Simulation summary

monoclinic LuYTa$_{2}$O$_{8}$ [No. 3] | vdW-DF-cx | m$_{h}$* (harmonic average over directions) 1.920 m₀
orthorhombic SrPbO$_{2}$ [No. 26] | r2SCAN+rVV10 | m$_{h}$* (harmonic average over directions) 0.408 m₀ | maximum phonon frequency at Γ (simulation cell) 378.0 1/cm
cubic gallium vanadate [No. 227] | r²SCAN | m$_{h}$* (harmonic average over directions) 1.877 m₀
orthorhombic ordered Ga$_{0.4}$Al$_{0.6}$N [No. 44] | LDA (remark: doubtful) | m$_{h}$* (harmonic average over directions) 0.810 m₀
BaInGeH [P3m1] | WC (remark: doubtful: the gap is so narrow that the bands may be inverted) | m$_{h}$* (harmonic average over directions) 0.154 m₀
GaAl4N5 [I4/m] | TPSS (remark: doubtful) | m$_{h}$* (harmonic average over directions) 0.579 m₀
trigonal Pb$_{2}$CdS$_{3}$ [No. 164] | TASK | m$_{h}$* (harmonic average over directions) 0.462 m₀
HfSnSSe3 [P3m1] | TASK | m$_{h}$* (harmonic average over directions) 0.331 m₀
tetragonal Au$_{2}$Cu$_{2}$TiS$_{4}$ [No. 121] | HISS (remark: doubtful) | m$_{h}$* (harmonic average over directions) 1.026 m₀
monoclinic Rb$_{2}$KTlI$_{4}$ [No. 10] | LDA (remark: doubtful) | m$_{h}$* (harmonic average over directions) 1.227 m₀
La2YF3Br6 [C2/m] | HSE06+D3(BJ) | m$_{h}$* (harmonic average over directions) 1.569 m₀ | modulus of rigidity (Hill average) 13.69 GPa | VRH Young's modulus 34.41 GPa | maximum phonon frequency at Γ (simulation cell) 468.9 1/cm | Voigt-Reuss-Hill Poisson ratio ν$_{VRH}$ 0.257
HfZr3F8 [R3m] | rev-vdW-DF2 | m$_{h}$* (harmonic average over directions) 0.956 m₀
Li2TlBiBr6 [R-3] | LDA | m$_{h}$* (harmonic average over directions) 0.543 m₀
cubic LiHfRhSi [No. 216] | GGA-PBEsol (remark: doubtful) | m$_{h}$* (harmonic average over directions) 0.910 m₀
cubic NbRuAs [No. 216] | OFR2 | m$_{h}$* (harmonic average over directions) 0.617 m₀
monoclinic PbGe$_{2}$Br$_{6}$ [No. 12] | LAK | m$_{h}$* (harmonic average over directions) 5.553 m₀
orthorhombic BaCu$_{2}$HfTe$_{4}$ [No. 23] | BLYP | m$_{h}$* (harmonic average over directions) 0.569 m₀
monoclinic AuGaSe$_{2}$O$_{8}$ [No. 12] | HLE16 (remark: doubtful) | m$_{h}$* (harmonic average over directions) 5.624 m₀
monoclinic KRbTlI$_{3}$ [No. 15] | GGA-PBEsol (remark: doubtful) | m$_{h}$* (harmonic average over directions) 0.874 m₀
monoclinic ordered AuGaSe$_{0.5}$S$_{1.5}$ [No. 8] | r2SCAN+D3(BJ) | m$_{h}$* (harmonic average over directions) 0.576 m₀ | maximum phonon frequency at Γ (simulation cell) 377.1 1/cm | mixing energy relative to AuGaSe$_{2}$ and AuGaS$_{2}$ in the I-42m structure 1.200 meV per atom
Ga2Te2S3 [C2/m] | r2SCAN+D3(BJ) (remark: doubtful) | m$_{h}$* (harmonic average over directions) 0.232 m₀
triclinic ordered Cs$_{0.5}$Rb$_{0.5}$SbS$_{0.5}$Te$_{1.5}$ [No. 1] | GGA-PBEsol | m$_{h}$* (harmonic average over directions) 1.446 m₀ | modulus of rigidity (Hill average) 5.01 GPa | VRH Young's modulus 13.02 GPa | maximum phonon frequency at Γ (simulation cell) 334.4 1/cm | mixing energy relative to Rb$_{2}$Sb$_{2}$STe$_{3}$ and Cs$_{2}$Sb$_{2}$STe$_{3}$ in the P1 structure -0.088 meV per atom | Voigt-Reuss-Hill Poisson ratio ν$_{VRH}$ 0.298
rhombohedral ordered AlP$_{0.5}$As$_{0.5}$ [No. 160] | TM | m$_{h}$* (harmonic average over directions) 0.313 m₀
K5RbAu4BrCl [Imm2] | r2SCAN+D4 | m$_{h}$* (harmonic average over directions) 0.271 m₀